{"formula": "ordered Ge0.25Si0.75", "sg": "P-4m2, No. 115", "case": "Br_Ge, ordered alloy, under the most favorable growth conditions for the defect, Δμ_Br = -1.15 eV and Δμ_Ge = 0 eV relative to the elemental phases", "xc": "r2SCAN with HSE06 band edges", "remark": "the defect may not keep this charge in a larger cell; not checked against measurements", "formation energy with Fermi level at valence band top (charge +2) [eV]": 3.66}
{"formula": "magnesium oxide", "case": "K_i, under the most favourable growth conditions for the dopant, Δμ_K = 0 eV relative to the elemental phase", "xc": "r2SCAN with HSE06 band edges", "remark": "a lower state may be missing; not checked against measurements", "formation energy with Fermi level at valence band top (charge +1) [eV]": 6.43, "formation energy with Fermi level in mid gap [eV]": 9.70}
{"formula": "indium arsenide", "case": "Pd_In, at the chemical-potential limit giving the lowest formation energy, Δμ(Pd) = -0.66 eV, Δμ(In) = -0.51 eV (elemental references)", "xc": "r2SCAN+rVV10 with HSE06 band edges", "remark": "not checked against measurements", "formation energy with Fermi level at valence band top (charge -2) [eV]": 3.72}
{"formula": "aluminum antimonide", "case": "Si_i, under the most favourable growth conditions for the dopant, Δμ_Si = 0 eV relative to the elemental phase", "xc": "r2SCAN+rVV10 with HSE06 band edges", "remark": "a lower state may be missing; not checked against measurements", "formation energy with Fermi level at valence band top (charge +2) [eV]": 1.68, "formation energy with Fermi level at valence band top (charge +1) [eV]": 2.46, "formation energy with Fermi level at valence band top (charge 0) [eV]": 3.48, "formation energy with Fermi level at valence band top (charge -1) [eV]": 4.99, "formation energy with Fermi level at valence band top (charge -2) [eV]": 6.46, "formation energy with Fermi level in mid gap [eV]": 3.33}
{"formula": "Si2ON2", "sg": "Cmc21", "case": "interstitial W, in the growth that favours it most, with chemical potentials relative to the elements of 0 eV for W", "xc": "r2SCAN with HSE06 band edges", "remark": "a lower state may be missing; an unsure finite-size correction; not checked against measurements", "formation energy with Fermi level at valence band top (charge +4) [eV]": 0.48, "formation energy with Fermi level at valence band top (charge +3) [eV]": 0.16, "formation energy with Fermi level at valence band top (charge +2) [eV]": 1.62, "formation energy with Fermi level at valence band top (charge -3) [eV]": 23.04, "formation energy with Fermi level at valence band top (charge -4) [eV]": 29.70}
{"formula": "tetragonal perovskite barium titanate", "case": "As_O, at the 1b Wyckoff position, CN = 2 (Ti), d_avg = 2.05 Å, growth conditions most favourable for incorporation, Δμ(As) = -0.18 eV, Δμ(O) = -4.18 eV, zero = pure element", "xc": "r2SCAN with HSE06 band edges", "remark": "the perfect host is probably unstable at 0 K; not checked against measurements", "formation energy with Fermi level at valence band top (charge +4) [eV]": -4.00, "formation energy with Fermi level at valence band top (charge +3) [eV]": -2.58, "formation energy with Fermi level at valence band top (charge +2) [eV]": -0.14, "formation energy with Fermi level at valence band top (charge +1) [eV]": 2.08, "formation energy with Fermi level at valence band top (charge 0) [eV]": 4.41, "formation energy with Fermi level at valence band top (charge -1) [eV]": 6.77}
{"formula": "cuprous oxide", "sg": "Pn-3m, No. 224", "case": "Cr_Cu, at the chemical-potential limit giving the lowest formation energy, Δμ(Cr) = -3.96 eV, Δμ(Cu) = 0 eV (elemental references)", "xc": "r2SCAN with HSE06 band edges", "remark": "not checked against measurements", "formation energy with Fermi level at valence band top (charge +1) [eV]": 2.56, "formation energy with Fermi level at valence band top (charge 0) [eV]": 3.57, "formation energy with Fermi level in mid gap [eV]": 3.57}
{"formula": "zinc-blende GaSb", "sg": "F-43m", "case": "interstitial B, with the pure elements as reservoirs", "xc": "HSE06", "remark": "an unsure finite-size correction; a lower state may be missing; not checked against measurements", "formation energy with Fermi level at valence band top (charge -1) [eV]": 4.50}